Computed values

1. AlN:Se (P63mc, [Se] = 1.3×10²¹ cm⁻³, 2.78% of N sites), periodic array of neutral dopants, at the undoped r2SCAN lattice, site symmetry m: r²SCAN (remark: not checked against measurements) mean nearest-neighbor distance of Se 2.299 Å, shortest nearest-neighbor distance of Se 2.266 Å, longest nearest-neighbor distance of Se 2.339 Å, displacement of Se from the lattice site 0.09 Å, magnetic moment per dopant 1 μB, mean nearest-neighbor distance of the replaced atom in the undoped host 1.891 Å
2. monoclinic zirconium(IV) oxide, pair made of zirconium-site gallium and zirconium-site gallium (Ga_Zr–Ga_Zr), charge -1, spin 1/2, about C1 symmetry, nucleus: O with 1 Ga at 1.98 Å and 1 Zr at 2.20 Å, with the most spin: DD-PBE0 on HSE06 geometries (remark: this charge is never the stable one) isotropic ¹⁷O hyperfine coupling a -46.0 MHz, axial ¹⁷O hyperfine coupling b (A∥ = a + 2b) -120 MHz, quadrupole coupling eQVzz/h of ¹⁷O -13.4 MHz, net spin on the atom (in its Voronoi cell) 0.794 electrons
3. cubic gallium monoarsenide, pair made of arsenic-site carbon and an arsenic vacancy (C_As–V_As), charge 0, C1 symmetry, local vibrational mode: the 2nd highest of 3: HSE06 at r²SCAN's lattice harmonic wavenumber (64-site cell, one k-point) 579 cm-1
4. bare Al(111), ordered monolayer of the phosphonic acid C18H39O3P (R-PO(OH)2 → RPO3* + H2, R = octadecyl), 4.15 molecules per nm², 2 per cell: r²SCAN+rVV10 on rev-vdW-DF2 geometries (remark: this kind of calculation missed its lab check; such changes were mostly too negative; a thicker slab binds a little more weakly) change in work function on coating -1.21 eV
5. h-BN [P63/mmc], Be on B's site next to O on N's site, at the measured lattice, charge 0: r²SCAN (remark: such values missed their lab check, which had only other elements) initial-state B 1s binding-energy shift from the perfect crystal (mean over 2 atoms 1.9 Å from the defect's centre) 1.27 eV, initial-state B 1s binding-energy shift from the perfect crystal (mean over 2 atoms 2.7 Å from the defect's centre) -0.38 eV, initial-state B 1s binding-energy shift from the perfect crystal (mean over 2 atoms 3.2 Å from the defect's centre) -0.54 eV, initial-state B 1s binding-energy shift from the perfect crystal (one atom 3.6 Å from the defect's centre) 0.38 eV
6. zinc-blende SiGe [F-43m], Au on Si's site, an ordered alloy, charge 0, spin 1/2, about Cs symmetry, nucleus: Si with 4 Ge at 2.35 to 2.40 Å, 4.78 Å from the atom with the most spin: PBEsol on HSE06 geometries (remark: not the lowest state that a search found; the ground state is unsure; sensitive to the k-mesh; rough, as it's sensitive to the k-mesh; the isotropic part lacks core polarization) isotropic ²⁹Si hyperfine coupling a 1.96 MHz, axial ²⁹Si hyperfine coupling b (A∥ = a + 2b) 0.43 MHz
7. amorphous InGaO_x (In/Ga = 1/1), In atom (neighbours O at 2.10, 2.13, 2.14, 2.15 and 2.25 Å; nearest metal In at 3.17 Å; 7.23 Å from the defect) at an O vacancy holding one H (charge 0; as H on metal; the missing O was bonded to 2 In and 1 Ga; nearest metals Ga at 2.0 Å, In at 2.0 Å, In at 2.1 Å, In at 3.7 Å and Ga at 3.7 Å): LAK on r²SCAN geometries (remark: a learned potential made the glass; it may ionize in a larger cell; this form is never the stable one in HSE06) net s spin on the atom (in its PAW sphere) 0.003 electrons, net p spin on the atom (in its PAW sphere) 0.000 electrons, net d spin on the atom (in its PAW sphere) 0.000 electrons
8. Rh [Fm-3m], cleavage through a sheet of S on Rh sites in the (111) plane, 4.0 S per nm² or 1 per 4 primitive cells of the plane, neutral cell, cut between atomic planes 2.19 Å apart: r²SCAN (remark: this method missed its lab check; r2SCAN probably overstates the clean faces' magnetism) change in the relaxed work of separation per S atom (its segregation energy from the crystal to the new surface, negative if it embrittles) -1.69 eV, relative change in the relaxed work of separation (from the pure crystal's) -23.9 %
9. an extra C atom in amorphous Ta50C25N25, mean over cells, without zero-point energy: RPBE on rescaled r²SCAN geometries (remark: not checked against measurements; one hop may have a higher saddle; exchange with the host's own atoms wasn't searched, and may be easier; for H in metallic glasses such barriers are mostly above the measured ones; a learned potential made the glass) activation energy of permeation (per atom, from diamond) 2.71 eV
10. AlN (wurtzite), Mg content 8.33% and Zr content 8.33% of cation sites, (0001) film, -3% biaxial strain, one Al40Mg4Zr4N48 SQS, lowest-barrier unconstrained switching path found, 48 f.u.: r²SCAN+rVV10 (remark: not checked against measurements) switching barrier 90.6 meV per formula unit
11. amorphous mixed oxide of indium, gallium and zinc in the atomic proportions 3:1:1, In atom (bonded to 6 O; 2.49 Å from the defect) at interstitial H (charge -1; as a hydroxyl; nearest metals Zn at 2.3 Å, In at 2.4 Å, In at 2.5 Å, In at 3.0 Å and In at 3.2 Å): HSE06 on r²SCAN geometries (remark: such values missed their lab check, which had only other elements; a learned potential made the glass; it may ionize in a larger cell; metals trap two of the electrons, and in HSE06 such forms are almost never as stable as charge +1) quadrupole coupling C_Q of ¹¹⁵In -176 MHz
12. ZnInGaO4 (IGZO) [R3m, No. 160], gallium-site platinum (Pt_Ga), ordered model, charge 0, 1 unpaired electron, Nd = 1·10²⁰ cm⁻³, directional average: PBEsol (partly with r²SCAN force constants) + T-matrix and Boltzmann transport (remark: the same calculation in r2SCAN missed its lab check; leaves out scattering by the defect's spin or reorientation; the real, disordered material conducts heat much less well; probably a little high, from the phonon mesh) reduction of the lattice thermal conductivity at 300 K 36 %, added thermal resistivity at 300 K 24 m K/kW
13. β-Si3N4(10-10) functionalized with NH2 at 4.5/nm² and NH at 4.5/nm², band of the bend of NH bonded to two Si (5 modes per cell) at the reacting site before the step N-H* + HfCl4 → N-HfCl3* + HCl, cell area 1.3 nm²: rev-vdW-DF2 (remark: not checked against measurements) infrared intensity (per cell, field normal to the surface) 2.2 km/mol
14. 2H-MoSe2 (P63/mmc) with 6.25% of the Se atoms replaced by Sb (2.0×10²¹ cm⁻³), bulk layered material, ordered neutral dopants, lattice constants fixed at pristine r2SCAN+rVV10 values, SOC neglected: r²SCAN on r²SCAN+rVV10 geometries (remark: the same calculation in HSE06 missed its lab check) optical effective mass along c (undoped host with as many holes in rigid bands) 1.53 m_e, optical effective mass perpendicular to c (undoped host with as many holes in rigid bands) 0.905 m_e
15. monoclinic hafnium(IV) oxide, pair made of hafnium-site indium and hafnium-site zirconium (In_Hf–Zr_Hf), charge 0, spin 1/2, about C1 symmetry, nucleus: O with 2 Hf at 2.03 to 2.08 Å and 1 In at 2.09 Å, 2.72 Å from the atom with the most spin: DD-PBE0 on HSE06 geometries isotropic ¹⁷O hyperfine coupling a -6.27 MHz, axial ¹⁷O hyperfine coupling b (A∥ = a + 2b) -5.44 MHz, quadrupole coupling eQVzz/h of ¹⁷O -2.56 MHz, net spin on the atom (in its Voronoi cell) 0.030 electrons
16. the gas-phase protolysis SiHFI2 + HF → SiF2I2 + H2: ωB97M-V//ωB97X-D3(BJ) reaction enthalpy at 298 K -130.3 kJ/mol, Gibbs energy of reaction at 100 °C and 1 bar -118.9 kJ/mol, Gibbs energy of reaction at 200 °C and 1 bar -116.1 kJ/mol, Gibbs energy of reaction at 300 °C and 1 bar -113.5 kJ/mol, Gibbs energy of reaction at 400 °C and 1 bar -111.0 kJ/mol